First-principles data

formula	symmetry	method	result
RuPSe	P2_1/c, no. 14	r2SCAN	Ru 4d orbital occupancy per atom 7.3; centroid of the occupied Ru 4d PDOS (E_VBM = 0) -2.75 eV; P 3p orbital occupancy per atom 3.3; centroid of the occupied P 3p PDOS (E_VBM = 0) -3.79 eV; Se 4p orbital occupancy per atom 4.1; centroid of the occupied Se 4p PDOS (E_VBM = 0) -4.64 eV
Cu2PdTe6	P-31m, no. 162	r2SCAN+rVV10	Te 5p orbital occupancy per atom 4.2; barycentre of the filled part of the Te 5p band referenced to the Fermi energy -3.35 eV
famatinite-type Cu3AsSe4	-	r2SCAN	Cu 3d orbital occupancy per atom 9.7; barycentre of the filled part of the Cu 3d band referenced to the Fermi energy -2.41 eV; As 4s orbital occupancy per atom 1.7; barycentre of the filled part of the As 4s band referenced to the Fermi energy -12.29 eV; As 4p orbital occupancy per atom 2.8; Se 4p orbital occupancy per atom 4.6
lanthanum metal	R-3m, no. 166	r2SCAN	La 5d orbital occupancy per atom 2.3; barycentre of the filled part of the La 5d band referenced to the Fermi energy -0.88 eV; La 4f orbital occupancy per atom 0.1; barycentre of the filled part of the La 4f band referenced to the Fermi energy -0.56 eV
Fe3(HPO4)4·4H2O	P2_1/c, no. 14	r2SCAN+U	Fe 3d orbital occupancy per atom 5.8; centroid of the occupied Fe 3d PDOS (E_VBM = 0) -5.76 eV; H 1s orbital occupancy per atom 0.4; centroid of the occupied H 1s PDOS (E_VBM = 0) -8.67 eV; P 3p orbital occupancy per atom 1.1; centroid of the occupied P 3p PDOS (E_VBM = 0) -6.73 eV
Na2Cr3NbSe8	P2/m, no. 10	r2SCAN	Cr 3d orbital occupancy per atom 4.7; centroid of the occupied Cr 3d PDOS (E_VBM = 0) -2.27 eV; Nb 4d orbital occupancy per atom 3.8; Se 4p orbital occupancy per atom 4.6; centroid of the occupied Se 4p PDOS (E_VBM = 0) -2.88 eV
Sr5Al2Bi6	Pbam, no. 55	r2SCAN+rVV10	Al 3p orbital occupancy per atom 2.0; Bi 6s orbital occupancy per atom 1.7; centroid of the occupied Bi 6s PDOS (E_VBM = 0) -10.69 eV; Bi 6p orbital occupancy per atom 4.3; centroid of the occupied Bi 6p PDOS (E_VBM = 0) -2.01 eV
RbCuHfTeS2	Cmcm, no. 63	r2SCAN+rVV10	Rb 4p orbital occupancy per atom 6.0; centroid of the occupied Rb 4p PDOS (E_VBM = 0) -12.44 eV; Cu 3d orbital occupancy per atom 9.7; centroid of the occupied Cu 3d PDOS (E_VBM = 0) -3.34 eV; Hf 5d orbital occupancy per atom 2.7; Te 5s orbital occupancy per atom 1.8
Cs2Pb(OH)6	R-3, no. 148	r2SCAN	O 2p orbital occupancy per atom 5.0; centroid of the occupied O 2p PDOS (E_VBM = 0) -1.79 eV; H 1s orbital occupancy per atom 0.3; centroid of the occupied H 1s PDOS (E_VBM = 0) -4.55 eV
La2Pd5Zn5	Pmmm, no. 47	r2SCAN	Zn 3d orbital occupancy per atom 10; barycentre of the filled part of the Zn 3d band referenced to the Fermi energy -7.46 eV
Cu2AsF6	C2/c, no. 15	r2SCAN+U+rVV10	F 2p orbital occupancy per atom 5.5; barycentre of the filled part of the F 2p band referenced to the Fermi energy -6.04 eV
HoPd2Ge	Pnma, no. 62	r2SCAN	Ho 5d orbital occupancy per atom 2.0; barycentre of the filled part of the Ho 5d band referenced to the Fermi energy -2.89 eV; Pd 4d orbital occupancy per atom 9.3; barycentre of the filled part of the Pd 4d band referenced to the Fermi energy -3.58 eV; Ge 4s orbital occupancy per atom 1.3; barycentre of the filled part of the Ge 4s band referenced to the Fermi energy -9.50 eV
YMnSi2	Cmcm, no. 63	r2SCAN	Y 4d orbital occupancy per atom 2.3; barycentre of the filled part of the Y 4d band referenced to the Fermi energy -2.96 eV; Mn 3d orbital occupancy per atom 5.9; barycentre of the filled part of the Mn 3d band referenced to the Fermi energy -2.31 eV; Si 3p orbital occupancy per atom 3.0; barycentre of the filled part of the Si 3p band referenced to the Fermi energy -3.96 eV
Ca3Ag2	Immm, no. 71	r2SCAN	Ag 4d orbital occupancy per atom 9.9; barycentre of the filled part of the Ag 4d band referenced to the Fermi energy -5.05 eV
C9H14Br4	P-1	r2SCAN+rVV10	C 2p orbital occupancy per atom 3.2; H 1s orbital occupancy per atom 0.7; centroid of the occupied H 1s PDOS (E_VBM = 0) -4.21 eV; Br 4p orbital occupancy per atom 5.1; centroid of the occupied Br 4p PDOS (E_VBM = 0) -1.49 eV
C12H9ClN4Pt	C2/c, no. 15	r2SCAN+rVV10	Pt 5d orbital occupancy per atom 8.5; centroid of the occupied Pt 5d PDOS (E_VBM = 0) -1.92 eV; C 2p orbital occupancy per atom 2.8; centroid of the occupied C 2p PDOS (E_VBM = 0) -5.31 eV; N 2p orbital occupancy per atom 3.1; centroid of the occupied N 2p PDOS (E_VBM = 0) -6.34 eV